DFT results

Sr$_{2}$MgRh$_{4}$Bi$_{3}$ in P-4m2 by DFT (r2SCAN) → R(450 nm) 48 %, R(550 nm) 54 %, R(633 nm) 56 %, R(650 nm) 55 %
Cu$_{6}$FeGeSe$_{8}$ in F-43m by DFT (r2SCAN) → Ge 4p orbital occupancy per atom 2.2, Se 4p orbital occupancy per atom 4.7, Se 4p-band center vs. E$_{F}$ (occupied states) -3.40 eV